Calculated properties

Fe₄H₁₀Mg₇O₁₈ (space group P3m1) by r2SCAN+rVV10 => theoretical lowest direct bandgap 0.76 eV